Simulation summary

At the DFT-HSE06 level, tetragonal strontium calcium ruthenium sulfide (Sr2CaRuS6) (I4/m) shows a conduction-band effective mass of 0.52 m₀. At the GLLB-SC level, cubic hafnium platinum silicide (HfPtSi) (F-43m) shows a conduction-band effective mass of 0.89 m₀. At the TM level, orthorhombic SrPbSb2O4Cl2 (Amm2) shows a conduction-band effective mass of 0.57 m₀. At the PBEsol+D3(BJ) level, Sr2ZnNAs (P21/m) (remark: doubtful) shows a conduction-band effective mass of 0.13 m₀. According to DFT-PBEsol, Mg5S3SeTe (R3m) has a conduction-band effective mass of 0.22 m₀. According to DFT-PBEsol, monoclinic potassium cadmium thorium telluride (K2CdThTe4) (P2/m) has a conduction-band effective mass of 0.58 m₀. According to LAK, orthorhombic NaMg3ZnPAs2 (Pmm2) has a conduction-band effective mass of 0.40 m₀. At the DFT-r2SCAN level, orthorhombic Cd4S2SeTe (Amm2) shows a conduction-band effective mass of 0.11 m₀. At the DFT (LDA) level, monoclinic strontium calcium lead sulfide (Sr2CaPbS4) (P2/m) shows a conduction-band effective mass of 0.43 m₀. At the vdW-DF3-opt2 level, orthorhombic SnZn3SSe3 (Pmm2) (remark: doubtful: the gap is so narrow that the bands may be inverted) shows a conduction-band effective mass of 0.28 m₀. According to DFT-r2SCAN, tetragonal Cs2Na2OIBr (I4mm) has a conduction-band effective mass of 0.35 m₀. According to r²SCAN+D3(BJ), monoclinic Na2YScSe2S2 (P2/m) (remark: doubtful) has a conduction-band effective mass of 0.65 m₀. At the DFT-r2SCAN level, tetragonal potassium sodium niobium oxide (K2NaNbO8) (I-42m) shows a conduction-band effective mass of 3.34 m₀. At the DFT-r2SCAN level, rhombohedral calcium gallium titanium oxide (CaGa2TiO6) (R3) (remark: doubtful) shows a conduction-band effective mass of 3.30 m₀. At the DFT-r2SCAN level, In2MnHgF6 (Fm-3m) shows a conduction-band effective mass of 1.27 m₀. At the DFT (LDA) level, orthorhombic Ca4SeTe3 (Cmmm) (remark: doubtful) shows a conduction-band effective mass of 0.35 m₀. According to rVV10, orthorhombic BiNO2F6 (Cmmm) has a conduction-band effective mass of 0.86 m₀. According to DFT-HSE06, monoclinic yttrium scandium indium selenide (YSc2In3Se6) (C2/m) (remark: doubtful) has a conduction-band effective mass of 0.95 m₀. At the r²SCAN+SOC level, triclinic RbB3S5 (P1) shows a conduction-band effective mass of 1.09 m₀. According to DFT-PBEsol, triclinic SrAg2SiS3Se (P1) has a conduction-band effective mass of 0.24 m₀. At the DFT (LDA) level, tetragonal cesium rubidium gallium oxide (CsRbGa2O4) (I-4) shows a conduction-band effective mass of 0.34 m₀. According to DFT-PBEsol, RbAg3Se2 (P-3m1) has a conduction-band effective mass of 0.34 m₀. According to DFT-r2SCAN, orthorhombic Mg2Zn2STeSe2 (Pmm2) has a conduction-band effective mass of 0.18 m₀. At the DFT-r2SCAN level, rhombohedral Al5As4Sb (R3m) shows a conduction-band effective mass of 0.33 m₀.